Relaxed structures from a DFT study of these cases:
- interstitial N in HfAl (Cmcm)
- interstitial N next to a vacancy of Hf in HfAl (Cmcm)
- off-center N on Al's site in HfAl (Cmcm)
- N at a vacancy of Al near Al on Hf's site in HfAl (Cmcm)
- interstitial N next to a vacancy of Al in HfAl (Cmcm)

They can include metastable forms and reference structures, such as a clean host or a free molecule. Learned potentials proposed many of the starting structures, and made any amorphous part.

A periodic cell (Al96Hf96N), relaxed in r2SCAN:
193
Lattice="9.7542 10.8197 8.542 -9.7542 -10.8197 8.542 9.7542 -10.8197 -8.542" pbc="T T T"
Hf 6.477 -12.588 -5.339
Al 8.135 -10.064 -5.339
Hf 8.131 -7.17 -5.339
Hf 11.38 -7.179 -5.339
Hf 4.877 -14.46 -3.207
Al 4.879 -11.574 -3.199
Al 8.121 -11.584 -3.209
Hf 6.506 -9.06 -3.204
Hf 9.751 -9.051 -3.201
Al 6.503 -6.172 -3.203
Al 9.757 -6.168 -3.203
Al 13.003 -6.168 -3.203
Hf 1.626 -17.984 -1.07
Al 3.258 -15.469 -1.069
Hf 3.253 -12.584 -1.071
Hf 6.503 -12.579 -1.063
Al 1.626 -10.059 -1.067
Al 4.876 -10.056 -1.066
Al 8.13 -10.062 -1.067
Hf 1.626 -7.168 -1.08
Hf 4.875 -7.165 -1.059
Hf 8.132 -7.177 -1.071
Hf 11.38 -7.164 -1.065
Al 3.272 -4.656 -1.08
Al 6.513 -4.651 -1.07
Al 9.748 -4.649 -1.067
Al 13.012 -4.649 -1.067
Hf 3.258 -1.766 -1.061
Hf 6.503 -1.759 -1.073
Hf 9.753 -1.764 -1.065
Hf 13.007 -1.764 -1.065
Hf 16.257 -1.759 -1.073
Hf 1.626 -3.648 1.035
Al 1.626 -0.722 1.042
Hf -0.004 -19.871 1.065
Al 0.003 -16.988 1.068
Al 3.249 -16.988 1.068
Hf 1.626 -14.469 1.062
Hf 4.875 -14.467 1.071
Al 1.626 -11.584 1.063
Al 4.874 -11.579 1.069
Al 8.131 -11.58 1.069
Hf 0.002 -9.056 1.073
Hf 3.249 -9.056 1.073
Hf 6.502 -9.057 1.069
Hf 9.754 -9.056 1.072
Al 0.023 -6.167 1.067
Al 3.228 -6.167 1.067
Al 6.514 -6.17 1.07
Al 9.752 -6.168 1.068
Al 13.008 -6.168 1.068
Hf 4.888 -3.655 1.053
Hf 8.128 -3.641 1.071
Hf 11.38 -3.65 1.066
Hf 14.631 -3.641 1.071
Al 4.884 -0.764 1.073
Al 8.127 -0.754 1.064
Al 11.38 -0.76 1.07
Al 14.633 -0.754 1.064
Al 17.876 -0.764 1.073
Al -3.249 -15.473 3.203
Al 0.006 -15.47 3.203
Al 3.246 -15.47 3.203
Hf -3.252 -12.584 3.203
Hf 0.002 -12.582 3.203
Hf 3.249 -12.582 3.203
Hf 6.503 -12.584 3.203
Al -1.627 -10.058 3.203
Al 1.626 -10.082 3.203
Al 4.879 -10.058 3.203
Al 8.128 -10.061 3.203
Hf -1.619 -7.169 3.203
Hf 1.626 -7.229 3.203
Hf 4.87 -7.169 3.203
Hf 8.134 -7.175 3.203
Hf 11.38 -7.172 3.203
Al -3.263 -4.657 3.203
Al 6.515 -4.657 3.203
Al -0.027 -4.632 3.203
Al 3.279 -4.632 3.203
Al 9.761 -4.648 3.203
Al 12.999 -4.648 3.203
N 1.626 -3.381 3.203
Hf 0.032 -1.793 3.203
Hf 3.219 -1.793 3.203
Hf 6.529 -1.768 3.203
Hf 9.74 -1.756 3.203
Hf 13.02 -1.756 3.203
Al 1.626 0.742 3.203
Al 4.87 0.756 3.203
Al 8.129 0.762 3.203
Al 11.38 0.759 3.203
Al 14.631 0.762 3.203
Hf 4.875 3.649 3.203
Hf 8.124 3.644 3.203
Hf 11.38 3.649 3.203
Hf 14.636 3.644 3.203
Hf -4.871 -14.466 5.335
Hf -1.624 -14.467 5.335
Hf 1.626 -14.469 5.345
Hf 4.875 -14.467 5.335
Al -4.879 -11.58 5.338
Al -1.623 -11.579 5.338
Al 1.626 -11.584 5.344
Al 4.874 -11.579 5.338
Al 8.131 -11.58 5.338
Hf -3.251 -9.057 5.338
Hf 0.002 -9.056 5.333
Hf 3.249 -9.056 5.333
Hf 6.502 -9.057 5.338
Hf 9.754 -9.056 5.335
Al -3.263 -6.17 5.336
Al 0.023 -6.167 5.339
Al 3.228 -6.167 5.339
Al 6.514 -6.17 5.336
Al 9.752 -6.168 5.339
Al 13.008 -6.168 5.339
Hf 8.128 -3.641 5.335
Hf 11.38 -3.65 5.341
Al 4.884 -0.764 5.333
Al 8.127 -0.754 5.343
Al 11.38 -0.76 5.336
Hf 3.255 1.769 5.341
Hf 6.5 1.76 5.338
Hf 9.756 1.761 5.337
Hf 13.004 1.761 5.337
Al 6.503 4.648 5.339
Al 9.748 4.648 5.334
Al 13.012 4.648 5.334
Hf -1.636 -3.655 5.354
Hf 4.888 -3.655 5.354
Hf 1.626 -3.648 5.371
Al 1.626 -0.722 5.364
Al -4.878 -10.062 7.474
Al -1.624 -10.056 7.473
Al 1.626 -10.059 7.474
Al 4.876 -10.056 7.473
Al 8.13 -10.062 7.474
Al -8.129 -10.049 7.465
Hf -4.881 -7.177 7.477
Hf -1.624 -7.165 7.465
Hf 1.626 -7.168 7.487
Hf 4.875 -7.165 7.465
Hf 8.132 -7.177 7.477
Al -3.262 -4.651 7.477
Al -0.02 -4.656 7.487
Al 3.272 -4.656 7.487
Al 6.513 -4.651 7.477
Al 9.748 -4.649 7.473
Hf -0.006 -1.766 7.468
Hf 3.258 -1.766 7.468
Hf 6.503 -1.759 7.479
Hf 9.753 -1.764 7.471
Al 1.626 0.77 7.484
Al 4.876 0.758 7.475
Al 8.13 0.764 7.476
Hf 4.874 3.643 7.471
Hf 8.13 3.655 7.483
Al 6.492 6.169 7.472
Al 9.734 6.163 7.462
Hf 9.748 9.054 7.481
Hf -6.499 -9.051 9.607
Hf -3.254 -9.06 9.61
Hf 0.001 -9.059 9.611
Hf 3.25 -9.059 9.611
Hf 6.506 -9.06 9.61
Al -3.252 -6.172 9.609
Al -0.007 -6.172 9.615
Al 3.258 -6.172 9.615
Al 6.503 -6.172 9.609
Hf 1.626 -3.651 9.608
Hf -1.632 -3.646 9.613
Hf 4.883 -3.646 9.613
Hf 8.13 -3.647 9.613
Al 1.626 -0.762 9.607
Al 4.875 -0.76 9.611
Al 8.131 -0.759 9.611
Hf 3.251 1.764 9.614
Hf 6.503 1.762 9.611
Al 6.492 4.65 9.612
Hf 8.118 7.165 9.595
Al -3.254 -4.653 11.745
Al -0.002 -4.649 11.745
Al 3.253 -4.649 11.745
Hf 0.002 -1.762 11.745
Hf 3.249 -1.762 11.745
Al 1.626 0.757 11.745
Al 4.878 0.758 11.745
Hf 4.872 3.645 11.745
Hf 1.626 -3.651 13.883
Hf -1.632 -3.646 13.877
Al 1.626 -0.762 13.883
Hf 3.251 1.764 13.877

A periodic cell (Al96Hf95N), relaxed in r2SCAN:
192
Lattice="9.7542 10.8197 8.542 -9.7542 -10.8197 8.542 9.7542 -10.8197 -8.542" pbc="T T T"
Hf 6.52 -12.589 -5.372
Hf 11.384 -7.183 -5.357
Al 8.117 -10.059 -5.344
Hf 8.123 -7.174 -5.326
Hf 4.876 -14.47 -3.204
Al 4.908 -11.581 -3.207
Al 8.058 -11.567 -3.183
Hf 9.758 -9.088 -3.22
Hf 6.495 -9.035 -3.197
Al 6.478 -6.162 -3.193
Al 9.765 -6.182 -3.205
Al 12.993 -6.168 -3.204
Al 3.251 -15.465 -1.07
Hf 3.251 -12.581 -1.096
Al 1.627 -10.084 -1.069
Al 4.868 -10.051 -1.068
Al 8.125 -10.051 -1.064
Hf 1.629 -7.235 -1.136
Hf 8.124 -7.165 -1.07
Hf 11.383 -7.172 -1.062
Al 3.128 -4.666 -1.072
Al 9.754 -4.659 -1.073
Al 13.006 -4.65 -1.066
Hf 3.259 -1.771 -1.061
Hf 6.512 -1.752 -1.098
Hf 12.998 -1.761 -1.081
Hf 1.63 -18.003 -1.049
Hf 6.491 -12.582 -1.037
Hf 4.853 -7.153 -1.042
Al 6.496 -4.632 -1.046
Hf 9.753 -1.774 -1.049
Hf 16.274 -1.769 -1.035
Hf 0.023 -19.887 1.068
Al -0.019 -16.996 1.068
Al 3.27 -16.967 1.068
Hf 1.62 -14.476 1.068
Hf 4.888 -14.465 1.068
Al 1.649 -11.593 1.068
Al 4.841 -11.574 1.068
Al 8.144 -11.571 1.068
Hf 0.011 -9.07 1.068
Hf 6.498 -9.061 1.068
Hf 3.238 -9.048 1.068
Hf 9.748 -9.045 1.068
Al 0.098 -6.174 1.068
Al 3.148 -6.156 1.068
Al 6.506 -6.159 1.068
Al 9.754 -6.17 1.068
Al 13.007 -6.17 1.068
Hf 11.365 -3.654 1.068
Hf 4.767 -3.604 1.068
Hf 8.161 -3.641 1.068
Hf 14.63 -3.639 1.068
N 3.262 -1.948 1.068
Al 1.541 -0.951 1.068
Al 4.949 -0.754 1.068
Al 8.13 -0.753 1.068
Al 11.39 -0.758 1.068
Al 14.608 -0.756 1.068
Al 17.937 -0.767 1.068
Al 0.208 -4.594 3.135
Al -3.258 -15.468 3.207
Al -0.002 -15.475 3.207
Al 3.251 -15.465 3.206
Hf -3.246 -12.582 3.217
Hf 0 -12.586 3.187
Hf 3.251 -12.581 3.231
Hf 6.491 -12.582 3.172
Al 1.627 -10.084 3.204
Al 4.868 -10.051 3.203
Al 8.125 -10.051 3.2
Al -1.625 -10.044 3.204
Hf 4.853 -7.153 3.178
Hf 8.124 -7.165 3.206
Hf 11.383 -7.172 3.198
Hf -1.591 -7.134 3.17
Al 3.128 -4.666 3.208
Al 9.754 -4.659 3.209
Al 13.006 -4.65 3.201
Al -3.267 -4.646 3.194
Al 6.496 -4.632 3.181
Hf 3.259 -1.771 3.197
Hf 6.512 -1.752 3.234
Hf 9.753 -1.774 3.185
Hf 12.998 -1.761 3.216
Al 1.649 0.727 3.186
Al 4.853 0.763 3.204
Al 8.139 0.759 3.205
Al 11.373 0.764 3.201
Al 14.636 0.757 3.204
Hf 8.124 3.639 3.188
Hf 14.64 3.641 3.182
Hf 4.882 3.653 3.216
Hf 11.377 3.663 3.22
Hf 1.629 -7.235 3.271
Hf -0.056 -1.729 3.306
Hf -1.635 -14.475 5.342
Hf 1.628 -14.464 5.344
Hf 4.876 -14.47 5.34
Al -4.883 -11.577 5.327
Al -1.597 -11.577 5.334
Al 1.597 -11.584 5.346
Al 4.908 -11.581 5.343
Al 8.058 -11.567 5.318
Hf -3.257 -9.066 5.345
Hf 3.248 -9.068 5.344
Hf 0.005 -9.039 5.336
Hf 6.495 -9.035 5.332
Al -3.222 -6.172 5.325
Al 6.478 -6.162 5.328
Al 9.765 -6.182 5.341
Al 12.993 -6.168 5.34
Al -0.016 -6.144 5.329
Hf 8.119 -3.656 5.335
Hf -1.6 -3.648 5.296
Hf 4.873 -3.647 5.315
Hf 11.382 -3.645 5.334
Al 8.157 -0.757 5.344
Al 11.351 -0.764 5.331
Hf 3.248 1.767 5.348
Hf 6.498 1.754 5.333
Hf 9.759 1.781 5.342
Hf 13.002 1.751 5.333
Al 9.738 4.676 5.348
Al 13.034 4.65 5.326
Hf -4.882 -14.466 5.362
Hf 9.758 -9.088 5.356
Al 3.28 -6.169 5.351
Hf 1.62 -3.648 5.414
Al 1.65 -0.758 5.358
Al 4.871 -0.758 5.35
Al 6.532 4.648 5.353
Hf 9.698 9.091 7.372
Al -8.105 -10.093 7.492
Al -4.901 -10.057 7.474
Al -1.615 -10.061 7.472
Al 1.619 -10.056 7.476
Al 4.882 -10.062 7.473
Al 8.117 -10.059 7.48
Hf -4.872 -7.167 7.462
Hf -1.63 -7.181 7.489
Hf 1.623 -7.157 7.458
Hf 4.886 -7.179 7.496
Hf 8.123 -7.174 7.461
Al -0.035 -4.651 7.484
Al 3.282 -4.652 7.484
Al 9.752 -4.656 7.471
Al -3.232 -4.647 7.459
Al 6.496 -4.648 7.47
Hf -0.011 -1.758 7.456
Hf 3.256 -1.76 7.501
Hf 6.509 -1.762 7.46
Hf 9.754 -1.766 7.491
Al 1.619 0.764 7.479
Al 4.883 0.762 7.479
Al 8.13 0.775 7.474
Hf 4.874 3.647 7.47
Hf 8.163 3.685 7.508
Al 6.487 6.173 7.484
Al 9.962 6.226 7.543
Hf -3.255 -9.055 9.61
Hf -0.004 -9.058 9.61
Hf 3.255 -9.058 9.61
Hf 6.495 -9.061 9.61
Hf -6.505 -9 9.61
Al -3.261 -6.165 9.61
Al 0.008 -6.17 9.61
Al 3.239 -6.173 9.61
Al 6.522 -6.166 9.61
Hf 1.627 -3.656 9.61
Hf -1.639 -3.638 9.61
Hf 4.886 -3.644 9.61
Hf 8.131 -3.642 9.61
Al 1.598 -0.761 9.61
Al 4.906 -0.755 9.61
Al 8.113 -0.753 9.61
Hf 3.254 1.756 9.61
Hf 6.504 1.777 9.61
Al 6.493 4.66 9.61
Hf 8.155 7.174 9.61
Al -0.035 -4.651 11.736
Al 3.282 -4.652 11.735
Hf 3.256 -1.76 11.718
Al 1.619 0.764 11.741
Al 4.883 0.762 11.741
Hf 4.874 3.647 11.749
Al -3.232 -4.647 11.76
Hf -0.011 -1.758 11.763
Hf 1.62 -3.648 13.806
Hf -1.6 -3.648 13.924
Al 1.65 -0.758 13.862
Hf 3.248 1.767 13.872

A periodic cell (Al96Hf95N), relaxed in r2SCAN:
192
Lattice="9.7542 10.8197 8.542 -9.7542 -10.8197 8.542 9.7542 -10.8197 -8.542" pbc="T T T"
Hf 6.484 -12.593 -5.356
Hf 11.38 -7.182 -5.354
Al 8.147 -10.067 -5.341
Hf 8.124 -7.166 -5.323
Hf 4.876 -14.463 -3.206
Al 4.886 -11.573 -3.202
Al 8.116 -11.591 -3.21
Hf 6.51 -9.056 -3.205
Hf 9.75 -9.049 -3.199
Al 6.477 -6.171 -3.192
Al 9.771 -6.167 -3.205
Al 12.988 -6.167 -3.205
Hf 1.626 -17.983 -1.056
Al 3.264 -15.47 -1.068
Hf 3.253 -12.587 -1.077
Hf 6.504 -12.581 -1.062
Al 1.626 -10.085 -1.069
Al 8.127 -10.065 -1.069
Al 4.875 -10.044 -1.068
Hf 1.626 -7.233 -1.134
Hf 8.137 -7.184 -1.083
Hf 11.38 -7.161 -1.058
Al 6.546 -4.652 -1.064
Al 9.739 -4.649 -1.067
Al 13.02 -4.649 -1.067
Hf 6.489 -1.765 -1.056
Hf 9.755 -1.762 -1.066
Hf 13.005 -1.762 -1.066
Hf 16.27 -1.765 -1.056
Hf 3.263 -1.741 -1.117
Hf 4.851 -7.132 -1.03
Al 3.078 -4.608 -1.006
Al 1.626 -0.757 1.033
Hf 0.005 -19.861 1.062
Al -0.018 -16.986 1.068
Al 3.269 -16.986 1.068
Hf 1.626 -14.477 1.057
Hf 4.884 -14.465 1.077
Al 1.626 -11.597 1.065
Al 4.87 -11.575 1.065
Al 8.126 -11.575 1.068
Hf 0.013 -9.059 1.071
Hf 3.239 -9.059 1.071
Hf 6.502 -9.055 1.069
Hf 9.752 -9.055 1.07
Al 0.112 -6.166 1.061
Al 3.139 -6.166 1.061
Al 6.536 -6.17 1.068
Al 9.742 -6.168 1.067
Al 13.018 -6.168 1.067
Hf 4.914 -3.667 1.057
Hf 11.38 -3.653 1.063
Hf 8.131 -3.63 1.078
Hf 14.629 -3.63 1.078
Al 4.834 -0.781 1.07
Al 11.38 -0.761 1.07
Al 17.926 -0.781 1.07
Al 8.137 -0.746 1.063
Al 14.623 -0.746 1.063
Al 0.145 -4.603 3.133
Al 3.107 -4.603 3.133
Al -3.272 -15.47 3.217
Al 0.01 -15.469 3.203
Al 3.241 -15.469 3.203
Hf -3.246 -12.583 3.195
Hf -0.002 -12.583 3.21
Hf 3.253 -12.583 3.21
Hf 6.498 -12.583 3.195
Al 1.626 -10.099 3.205
Al 8.126 -10.061 3.2
Al -1.623 -10.048 3.202
Al 4.874 -10.048 3.202
Hf 1.626 -7.268 3.245
Hf 8.137 -7.18 3.212
Hf 11.38 -7.168 3.194
Hf -1.598 -7.14 3.166
Hf 4.849 -7.14 3.166
Al -3.285 -4.662 3.201
Al 6.537 -4.662 3.201
Al 9.761 -4.651 3.206
Al 12.998 -4.651 3.206
Hf 0.06 -1.811 3.212
Hf 3.191 -1.811 3.212
Hf 6.522 -1.773 3.186
Hf 9.738 -1.759 3.201
Hf 13.022 -1.759 3.201
Al 1.626 0.731 3.196
Al 4.858 0.753 3.201
Al 8.13 0.76 3.204
Al 11.38 0.764 3.203
Al 14.63 0.76 3.204
Hf 8.122 3.636 3.195
Hf 14.638 3.636 3.195
Hf 4.882 3.654 3.219
Hf 11.38 3.664 3.226
N 1.626 -3.291 3.308
Hf -1.623 -14.468 5.326
Hf 4.874 -14.468 5.326
Al -4.851 -11.578 5.329
Al -1.636 -11.576 5.341
Al 1.626 -11.585 5.348
Al 4.888 -11.576 5.341
Al 8.103 -11.578 5.329
Hf -3.252 -9.05 5.332
Hf 6.503 -9.05 5.332
Hf 9.75 -9.067 5.339
Hf 0.002 -9.05 5.337
Hf 3.25 -9.05 5.337
Al -3.238 -6.172 5.327
Al 6.489 -6.172 5.327
Al 9.763 -6.172 5.34
Al 12.997 -6.172 5.34
Al 0.001 -6.15 5.328
Al 3.251 -6.15 5.328
Hf -1.624 -3.66 5.322
Hf 4.876 -3.66 5.322
Hf 11.38 -3.652 5.343
Hf 8.129 -3.644 5.336
Al 4.89 -0.771 5.332
Al 8.12 -0.754 5.34
Al 11.38 -0.766 5.329
Hf 3.256 1.771 5.343
Hf 6.495 1.764 5.337
Hf 9.759 1.768 5.338
Hf 13.001 1.768 5.338
Al 9.732 4.67 5.35
Al 13.028 4.67 5.35
Hf -4.895 -14.47 5.389
Hf 1.626 -14.466 5.352
Hf 1.626 -3.667 5.45
Al 1.626 -0.707 5.379
Al 6.528 4.648 5.35
Hf 9.743 9.078 7.425
Al -8.129 -10.055 7.466
Al -4.88 -10.063 7.476
Al -1.631 -10.055 7.474
Al 1.626 -10.053 7.474
Al 4.883 -10.055 7.474
Al 8.131 -10.063 7.476
Hf -4.873 -7.178 7.464
Hf -1.628 -7.17 7.477
Hf 1.626 -7.154 7.467
Hf 4.879 -7.17 7.477
Hf 8.124 -7.178 7.464
Al -3.25 -4.651 7.469
Al -0.053 -4.66 7.497
Al 3.304 -4.66 7.497
Al 6.502 -4.651 7.469
Al 9.741 -4.651 7.474
Hf -0.013 -1.764 7.474
Hf 3.264 -1.764 7.474
Hf 6.502 -1.761 7.48
Hf 9.753 -1.767 7.465
Al 1.626 0.775 7.488
Al 4.879 0.755 7.473
Al 8.131 0.775 7.474
Hf 4.868 3.636 7.459
Hf 8.155 3.688 7.512
Al 6.46 6.168 7.478
Al 9.928 6.212 7.536
Hf -3.26 -9.066 9.616
Hf 0.001 -9.058 9.611
Hf 3.25 -9.058 9.611
Hf 6.512 -9.066 9.616
Hf -6.508 -9.042 9.604
Al -3.261 -6.171 9.612
Al 0.003 -6.174 9.617
Al 3.249 -6.174 9.617
Al 6.513 -6.171 9.612
Hf 1.626 -3.657 9.61
Hf -1.641 -3.64 9.612
Hf 4.892 -3.64 9.612
Hf 8.122 -3.646 9.619
Al 1.626 -0.764 9.608
Al 4.88 -0.755 9.61
Al 8.136 -0.756 9.607
Hf 3.253 1.764 9.612
Hf 6.504 1.765 9.611
Al 6.469 4.65 9.61
Hf 8.091 7.153 9.599
Al -0.033 -4.65 11.743
Al 3.285 -4.65 11.743
Hf -0.005 -1.759 11.743
Hf 3.256 -1.759 11.743
Al 1.626 0.763 11.742
Al 4.88 0.759 11.742
Al -3.231 -4.65 11.759
Hf 4.868 3.64 11.755
Hf 1.626 -3.644 13.82
Hf -1.608 -3.65 13.931
Al 1.626 -0.755 13.867
Hf 3.255 1.752 13.881

A periodic cell (Al95Hf96N), relaxed in r2SCAN:
192
Lattice="9.7542 10.8197 8.542 -9.7542 -10.8197 8.542 9.7542 -10.8197 -8.542" pbc="T T T"
Al 8.133 -10.059 -5.355
Hf 8.132 -7.167 -5.369
Hf 6.459 -12.603 -5.292
Hf 11.38 -7.148 -5.339
Al 8.262 -11.617 -3.282
Hf 4.879 -14.456 -3.195
Al 4.84 -11.57 -3.198
Hf 6.516 -9.079 -3.211
Hf 9.77 -9.03 -3.204
Al 6.536 -6.18 -3.216
Al 9.741 -6.158 -3.213
Al 13.019 -6.158 -3.213
Hf 1.626 -17.968 -1.068
Al 3.254 -15.46 -1.065
Hf 6.543 -12.577 -1.132
Al 1.626 -10.052 -1.056
Al 4.904 -10.071 -1.067
Al 8.155 -10.084 -1.092
Hf 4.917 -7.194 -1.097
Hf 8.142 -7.192 -1.071
Hf 11.38 -7.181 -1.095
Al 6.531 -4.668 -1.08
Al 9.756 -4.649 -1.069
Al 13.004 -4.649 -1.069
Hf 6.547 -1.783 -1.114
Hf 9.758 -1.757 -1.065
Hf 13.002 -1.757 -1.065
Hf 16.213 -1.783 -1.114
Hf 3.255 -12.575 -1.044
Hf 1.626 -7.149 -1.006
Al 3.333 -4.635 -1.046
Hf 3.121 -1.674 -0.622
Hf -0.029 -19.869 1.068
Al 0.016 -16.975 1.068
Al 3.235 -16.975 1.068
Hf 1.626 -14.457 1.068
Hf 4.881 -14.471 1.068
Al 1.626 -11.574 1.068
Al 4.942 -11.598 1.068
Al 8.134 -11.594 1.068
Hf -0.024 -9.085 1.068
Hf 3.275 -9.085 1.068
Hf 6.535 -9.065 1.068
Hf 9.756 -9.072 1.068
Al -0.13 -6.235 1.068
Al 3.382 -6.235 1.068
Al 6.521 -6.184 1.068
Al 9.77 -6.177 1.068
Al 12.99 -6.177 1.068
Hf 1.626 -3.944 1.068
Hf 4.971 -3.658 1.068
Hf 8.13 -3.644 1.068
Hf 11.38 -3.632 1.068
Hf 14.63 -3.644 1.068
N 1.626 -1.868 1.068
Al 8.127 -0.754 1.068
Al 11.38 -0.751 1.068
Al 14.633 -0.754 1.068
Al 5.098 -0.713 1.068
Al 17.662 -0.713 1.068
Hf 0.131 -1.674 2.758
Hf 3.121 -1.674 2.758
Hf 1.626 -7.149 3.142
Al -3.248 -15.465 3.198
Al -0.002 -15.46 3.2
Al 3.254 -15.46 3.2
Hf -0.004 -12.575 3.18
Hf 3.255 -12.575 3.18
Al -1.653 -10.071 3.202
Al 1.626 -10.052 3.191
Al 4.904 -10.071 3.202
Al 8.155 -10.084 3.227
Hf -1.666 -7.194 3.233
Hf 4.917 -7.194 3.233
Hf 8.142 -7.192 3.207
Hf 11.38 -7.181 3.23
Al -3.28 -4.668 3.216
Al 6.531 -4.668 3.216
Al -0.081 -4.635 3.182
Al 3.333 -4.635 3.182
Al 9.756 -4.649 3.205
Al 13.004 -4.649 3.205
Hf 6.547 -1.783 3.25
Hf 9.758 -1.757 3.201
Hf 13.002 -1.757 3.201
Al 1.626 0.807 3.153
Al 4.873 0.761 3.187
Al 8.147 0.769 3.21
Al 11.38 0.764 3.214
Al 14.613 0.769 3.21
Hf 11.38 3.647 3.212
Hf 4.874 3.652 3.173
Hf 8.144 3.665 3.226
Hf 14.616 3.665 3.226
Hf -3.291 -12.577 3.268
Hf 6.543 -12.577 3.268
Al 1.626 -0.785 5.214
Hf -4.862 -14.489 5.328
Hf -1.628 -14.456 5.331
Hf 1.626 -14.465 5.335
Hf 4.879 -14.456 5.331
Al -1.588 -11.57 5.334
Al 1.626 -11.577 5.325
Al 4.84 -11.57 5.334
Hf -3.264 -9.079 5.347
Hf 6.516 -9.079 5.347
Hf 0.003 -9.047 5.318
Hf 3.249 -9.047 5.318
Hf 9.77 -9.03 5.34
Al 0.024 -6.158 5.313
Al 3.227 -6.158 5.313
Al 9.741 -6.158 5.348
Al 13.019 -6.158 5.348
Hf -1.641 -3.669 5.349
Hf 4.892 -3.669 5.349
Hf 1.626 -3.626 5.251
Hf 8.127 -3.637 5.347
Hf 11.38 -3.646 5.343
Al 4.743 -0.798 5.26
Al 8.166 -0.751 5.344
Hf 6.49 1.741 5.331
Hf 3.236 1.79 5.338
Al 6.469 4.64 5.326
Al -5.011 -11.617 5.418
Al 8.262 -11.617 5.418
Al -3.285 -6.18 5.352
Al 6.536 -6.18 5.352
Al 11.38 -0.757 5.353
Hf 9.757 1.773 5.36
Hf 13.003 1.773 5.36
Al 9.779 4.662 5.364
Al 12.981 4.662 5.364
Hf 6.463 -1.758 7.41
Hf 8.088 3.626 7.445
Al -4.881 -10.059 7.49
Al -1.607 -10.05 7.468
Al 1.626 -10.056 7.463
Al 4.858 -10.05 7.468
Al 8.133 -10.059 7.49
Al -8.129 -10.013 7.524
Hf -4.88 -7.167 7.505
Hf -1.61 -7.155 7.452
Hf 1.626 -7.173 7.465
Hf 4.862 -7.155 7.452
Hf 8.132 -7.167 7.505
Al -3.254 -4.645 7.48
Al 0.033 -4.64 7.454
Al 3.219 -4.64 7.454
Al 6.506 -4.645 7.48
Al 9.752 -4.64 7.477
Hf 0.03 -1.768 7.471
Hf 3.221 -1.768 7.471
Hf 9.751 -1.756 7.498
Al 1.626 0.742 7.451
Al 4.851 0.736 7.45
Al 8.101 0.749 7.475
Hf 4.863 3.627 7.471
Al 6.474 6.152 7.462
Al 9.673 6.185 7.496
Hf 9.885 9.146 7.92
Hf 0.01 -9.053 9.61
Hf 3.242 -9.053 9.61
Hf -6.474 -9.05 9.61
Hf -3.216 -9.017 9.61
Hf 6.467 -9.017 9.61
Al -3.218 -6.153 9.61
Al 0.008 -6.164 9.61
Al 3.244 -6.164 9.61
Al 6.47 -6.153 9.61
Hf -1.604 -3.651 9.61
Hf 4.855 -3.651 9.61
Hf 8.125 -3.652 9.61
Hf 1.626 -3.639 9.61
Al 1.626 -0.753 9.61
Al 4.872 -0.775 9.61
Al 8.063 -0.778 9.61
Hf 3.249 1.748 9.61
Hf 6.471 1.754 9.61
Al 6.485 4.635 9.61
Hf 8.035 7.162 9.61
Al -3.254 -4.645 11.74
Hf 0.03 -1.768 11.748
Hf 3.221 -1.768 11.748
Hf 4.863 3.627 11.749
Al 0.033 -4.64 11.765
Al 3.219 -4.64 11.765
Al 1.626 0.742 11.769
Al 4.851 0.736 11.769
Hf -1.641 -3.669 13.871
Hf 3.236 1.79 13.882
Hf 1.626 -3.626 13.969
Al 1.626 -0.785 14.006
